DFT results

formula, space group, theory, formation energy [eV/atom]
La5PdZn4, P4/mmm, r²SCAN, -0.42
orthorhombic Pd6Cu2Ga, Fmmm, r²SCAN, -0.30
trigonal NaTlTeCl6, P-31c, r2SCAN+rVV10, -1.18
ZrAl2Ge, I4/mmm, r²SCAN, -0.47
tetragonal Mn4Pd15Au, P4/mmm, r²SCAN, -0.31
Rh2IrZn9, P-1, r²SCAN, -0.26
tetragonal Hf3Pd12Al, P4/mmm, r²SCAN, -0.83
Y5Rh3, P4/ncc, r²SCAN, -0.74
Mg2Pd8Zn, P4/mmm, r²SCAN, -0.38
monoclinic C3H5NO3, P2_1/c, r2SCAN+rVV10, -0.65
trigonal CsEuCr2O8, P-3m1, r²SCAN, -2.26
rhombohedral SrIr2CuGa4, R-3m, r²SCAN, -0.43
monoclinic Sr2Ag2In, C2/m, r²SCAN, -0.35
hexagonal CeUH2Cl4, P-6m2, r2SCAN+rVV10, -1.89
tetragonal Hf2SiAs3, P-4m2, r²SCAN, -0.80
monoclinic FeAuTe4, C2/m, r2SCAN+rVV10, -0.04
trigonal CoAlIrO6, P-31c, r2SCAN+U, -1.54
orthorhombic ScHf5Fe6, Immm, r²SCAN, -0.10
tetragonal Rb2AsCl5, I4mm, r2SCAN+rVV10, -1.62
monoclinic C9H6OS, Pc, r2SCAN+rVV10, -0.07
tetragonal NbNi9Sb2, P4/mmm, r²SCAN, -0.14
trigonal Cs3LiCd2F9, P-3m1, r²SCAN, -2.62
Cs2Cu2IrO6, R-3m, r²SCAN, -1.01
Sr2Rh4InSb3, P-4m2, r²SCAN, -0.76
tetragonal FrTcF8, P4/nmm, r²SCAN, -2.22
tetragonal Fe4Ir2GaSi, P-4m2, r²SCAN, -0.32
tetragonal ErPd2Si2, I4/mmm, r²SCAN, -0.96
monoclinic KTl2TcI8, P2/m, r2SCAN+rVV10, -0.57
orthorhombic V3Ni4Si4, Immm, r²SCAN, -0.54
orthorhombic TiNi2Au, Pmmn, r²SCAN, -0.36
C13H18N2O4, P-1, r2SCAN+rVV10, -0.35
rhombohedral Ca2SCl2, R-3m, r2SCAN+rVV10, -2.66